Calculations on a Si atom (bonded to 3 H and N; one of 2 alike) of intact adsorbed trisilylamine on hydroxylated monoclinic HfO2(-111), with 2.3 terminal OH and 2.3 bridging OH per nm² (coverage 0.76 per nm²) with HSE06 ΔSCF on r2SCAN+rVV10 geometries (remark: not checked against measurements) yield a Si 2p3/2 binding energy shift relative to Si bonded to 3 H and N in gas-phase SiH3(NSi2H6) of -1.61 eV.
Calculations on gaseous ReOF5⁺ (doublet, cation of: pentafluorooxorhenium) with ωB97X-D3(BJ) yield a largest fluorine–rhenium–oxygen bond angle of 180 °.
With HSE06 on r2SCAN geometries, we obtain for an O atom (bonded to 3 In and 1 Ga; 3.80 Å from the defect) at interstitial H (charge +1; as a hydroxyl; nearest metals In at 2.6 Å, Zn at 2.7 Å, In at 2.7 Å, Ga at 2.7 Å and In at 2.8 Å) in a-InGaZnO (In:Ga:Zn = 3:1:1) (remark: such values missed their lab check; a learned potential made the glass) a C_Q(¹⁷O) of 2.88 MHz.
With HSE06 hybrid DFT, we obtain for Ta in an interstitial position in galena (lead sulfide) (remark: a lower state may be missing; a further charge may be stable; this method missed its lab check) a highest stable charge state of 5 e and a lowest stable charge state of 0.00 e.
With r2SCAN-D4/SMD//B3LYP-D4, we obtain for Si–N hydrolysis (cluster: Si(CH3)(OH)2-NHSiH3, model for: SiCN, reagent and solvent: water) (+3 explicit H2O, pure H2O, associative) (remark: this method missed its lab check; in ωB97M-V/SMD it lies below a neighboring minimum, so is no barrier from that side) a G(TS1) − G(separated reactants) for Si–O bond formation with H transfer at 25 °C of 81.5 kJ/mol and a ΔG(TS2, Si–N cleavage + 2 H transfers) vs. separated reactants at 25 °C of 76.3 kJ/mol.
With r2SCAN meta-GGA, we obtain for an In atom (bonded to 6 O; 3.76 Å from the defect) at interstitial H (charge -1; as H on metal; nearest metals Ga at 1.5 Å, Ga at 2.2 Å, Ga at 2.8 Å, Ga at 3.1 Å and Ga at 3.7 Å) in amorphous In-Ga mixed oxide with a molar In-to-Ga ratio of 1:2 (remark: not checked against measurements; a learned potential made the glass; usually not the lowest form at this charge; includes a lasting rearrangement of the glass; without the cell's charged background, about 0.2 eV higher per unit of positive charge; with the core hole its sign may differ) an initial-state In 1s core-level binding energy shift relative to the In average in the defect-free film of -0.28 eV and a ΔE_B(In 1s, initial state) with respect to the same site in the defect-free cell of 0.01 eV.
Calculations on the reaction NH2* + ethanedithiol → C2H5S2* + NH3 (ethanedithiol = 1,2-ethanedithiol) on NH2/NH-terminated amorphous Si3N4 (4.3 NH2/nm², 4.3 NH/nm²) (1.16 nm² supercell, gas pressure 10 Pa) with transition-state theory on HSE06-D3(BJ)//r2SCAN+rVV10 (remark: r2SCAN+rVV10 missed its lab check on sticking probabilities; a higher saddle may lie on the way; its edge-sharing tetrahedra may be unusually reactive; one patch of a glass that a learned potential made; the saddle covers only part of the step; the slab has a lower form) yield a lg(r_net / s⁻¹) per site, competing pathways excluded, T = 150 °C of -2.8, a lg(r_net / s⁻¹) per site, competing pathways excluded, T = 250 °C of -2.6, a lg(r_net / s⁻¹) per site, competing pathways excluded, T = 350 °C of -2.4 and a lg(r_net / s⁻¹) per site, competing pathways excluded, T = 450 °C of -2.2.
Calculations on the I-transfer step from adsorbed MoOI to the Mo(110) surface, MoOI* → MoO* + I* with harmonic transition-state theory on optB88-vdW//rev-vdW-DF2 (remark: the same calculation in rev-vdW-DF2 missed its lab check on barriers) yield a lg(k_fwd/s⁻¹) at 200 °C of 9.3, a lg(k_fwd/s⁻¹) at 300 °C of 9.8, a lg(k_fwd/s⁻¹) at 400 °C of 10.2 and a log10 of the reverse rate coefficient in s⁻¹ per surface site at 300 °C, for unit coverages of the reacting species of 11.7.
Calculations on Mn-doped Σ5 (210)[001] symmetric tilt grain boundary in fcc Rh (taking the place of rhodium atoms, 1.24 solute atoms per square nanometre) with LDA + Landauer transport (remark: the same calculation in r2SCAN missed its lab check on pure metals' clean boundaries; what a magnetic solute adds depends strongly on the functional; may not be converged) yield a RA_↑ of 0.685 fΩ m² and an AR_↓ of 0.728 fΩ m².
With r2SCAN meta-GGA, we obtain for an O atom (bonded to 2 In and 2 Zn; 3.92 Å from the defect) at interstitial H (charge -1; as a hydroxyl; nearest metals Zn at 2.4 Å, Ga at 2.5 Å, Ga at 2.5 Å, In at 2.7 Å and Zn at 3.2 Å) in non-crystalline InGaZnO4 (remark: such values missed their lab check; a learned potential made the glass; metals trap two of the electrons, and in HSE06 such forms are almost never as stable as charge +1; includes a lasting rearrangement of the glass) a C_Q(¹⁷O) of 1.56 MHz and an asymmetry parameter η of the electric field gradient tensor of 0.83.
With scalar-relativistic r2SCAN, we obtain for a pair of neutral Sr and Tl atoms in vacuum (lowest state found, V(r)/(Z_1Z_2e²/4πε_0r)) (remark: not checked against measurements; lacks spin-orbit coupling, which matters here) a screening function of the repulsive pair potential at 1.1 Å of 0.00444, a screening function of the repulsive pair potential at 1.2 Å of 0.00323, a screening function of the repulsive pair potential at 1.3 Å of 0.00238, a screening function of the repulsive pair potential at 1.4 Å of 0.00177, a screening function of the repulsive pair potential at 1.5 Å of 0.00132 and a screening function of the repulsive pair potential at 1.6 Å of 0.000991.
With ωB97X-D3(BJ), we obtain for gaseous C2F3Cl (name: chlorotrifluoroethylene) a minimum Hirshfeld charge on a single F atom of -0.06 e, a highest Hirshfeld charge on any F atom of -0.04 e, a minimum Hirshfeld charge on a single C atom of 0.01 e, a highest Hirshfeld charge on any C atom of 0.11 e and a net atomic charge of chlorine in the Hirshfeld scheme of 0.03 e.